Formula, Space group, Case, Method, X-ray absorption cross section at the first maximum of the phosphorus K edge from the Bethe–Salpeter equation [Mb]
SiBPF10, Cm, element: P, the Bethe-Salpeter equation for an X-ray absorption spectrum (on r²SCAN's bands), 1.286
trifluorophosphine oxide, "P-3m1, no. 164", -, the Bethe-Salpeter equation for an X-ray absorption spectrum (on r²SCAN's bands), 1.261